First-principles data

When YMg₄Rh in Pmma is calculated with DFT-r2SCAN, the 4d orbital population per Y atom (occupied states) is 2.4, the band center ε_4d − E_F of occupied Y states is -1.47 eV, the 4d orbital population per Rh atom (occupied states) is 8.9 and the band center ε_4d − E_F of occupied Rh states is -2.33 eV.
We ran r2SCAN+rVV10 on C16H12BF4FeNO2 in P-1 and found that its 2p orbital population per N atom (occupied states) is 3.5, its barycentre of the filled part of the N 2p band referenced to the valence band edge E_v is -5.13 eV, its 1s orbital population per H atom (occupied states) is 0.7, its barycentre of the filled part of the H 1s band referenced to the valence band edge E_v is -5.82 eV, its 3d orbital population per Fe atom (occupied states) is 6.7 and its barycentre of the filled part of the Fe 3d band referenced to the valence band edge E_v is -1.49 eV.
When Ca₄IrAu in C2/c is calculated with DFT-r2SCAN, the 5d orbital population per Ir atom (occupied states) is 8.8, the band center ε_5d − E_F of occupied Ir states is -2.07 eV, the 5d orbital population per Au atom (occupied states) is 9.9 and the band center ε_5d − E_F of occupied Au states is -4.77 eV.
We ran DFT-r2SCAN on SrPtNpO₆ in P3̄1c and found that its 2p orbital population per O atom (occupied states) is 4.7 and its barycentre of the filled part of the O 2p band referenced to the valence band edge E_v is -3.08 eV.
We ran r2SCAN+rVV10 on TlIn2Ga3I6 in C2/m and found that its 6s orbital population per Tl atom (occupied states) is 2.0, its barycentre of the filled part of the Tl 6s band referenced to the valence band edge E_v is -5.09 eV, its 6p orbital population per Tl atom (occupied states) is 1.0, its 5s orbital population per In atom (occupied states) is 1.9, its barycentre of the filled part of the In 5s band referenced to the valence band edge E_v is -3.35 eV and its 5p orbital population per In atom (occupied states) is 1.0.
When Tl₂SrBr₄ in C2/m is calculated with r2SCAN+rVV10, the 6s orbital population per Tl atom (occupied states) is 1.9, the barycentre of the filled part of the Tl 6s band referenced to the valence band edge E_v is -3.28 eV, the 6p orbital population per Tl atom (occupied states) is 0.8, the 4p orbital population per Br atom (occupied states) is 5.6 and the barycentre of the filled part of the Br 4p band referenced to the valence band edge E_v is -1.26 eV.
When Sr₃InSn₃ in C2/m is calculated with DFT-r2SCAN, the 5p orbital population per Sn atom (occupied states) is 3.4 and the band center ε_5p − E_F of occupied Sn states is -2.18 eV.
We ran r2SCAN+rVV10 on Sn₃Sb₂Te in Fddd and found that its 5s orbital population per Sn atom (occupied states) is 1.7, its band center ε_5s − E_F of occupied Sn states is -6.76 eV, its 5p orbital population per Sn atom (occupied states) is 2.2, its 5s orbital population per Sb atom (occupied states) is 1.6, its band center ε_5s − E_F of occupied Sb states is -9.25 eV and its 5p orbital population per Sb atom (occupied states) is 3.4.